Computed values

formula	symmetry	case	theory	result
V5Mo	C2/m	-	PBEsol	volume 13 Å³/atom
Ti₄Pt₃NiGe₄	R3m	V_Ti× defect (site 3 of 4), 36-atom cell	HSE06	calculated largest energy gap near the Fermi level 0.296 eV; calculated E_gap (HOMO-LUMO) 0.278 eV